Calculated properties

1T-HfS2 in P-3m1 by r2SCAN+D4 -> lowest directional κL at 300 K (r2SCAN, phonon BTE) 2.00 W m-1 K-1, average phonon linewidth-to-frequency ratio at 300 K from the Boltzmann transport equation with r2SCAN 2.9 %, r2SCAN+rVV10 anisotropy ratio (max/min) of the lattice thermal conductivity at 300 K 9.4, cutoff MFP giving half of the total lattice thermal conductivity at 300 K by the BTE with the r2SCAN meta-GGA 84.8 nm, average LTC at 300 K excluding isotope scattering, from r2SCAN Boltzmann transport calculations 13.21 W m-1 K-1, vdW-corrected r2SCAN phonon thermal conductivity κph in the direction of best heat conduction at 300 K 18.7 W m-1 K-1
BiLuTe3 in R3m by r2SCAN+D4 -> lowest directional κL at 300 K (r2SCAN, phonon BTE) 0.77 W m-1 K-1, average phonon linewidth-to-frequency ratio at 300 K from the Boltzmann transport equation with r2SCAN 1.6 %, r2SCAN+rVV10 anisotropy ratio (max/min) of the lattice thermal conductivity at 300 K 3.6, cutoff MFP giving half of the total lattice thermal conductivity at 300 K by the BTE with the r2SCAN meta-GGA 46.7 nm, average LTC at 300 K excluding isotope scattering, from r2SCAN Boltzmann transport calculations 2.12 W m-1 K-1, vdW-corrected r2SCAN phonon thermal conductivity κph in the direction of best heat conduction at 300 K 2.8 W m-1 K-1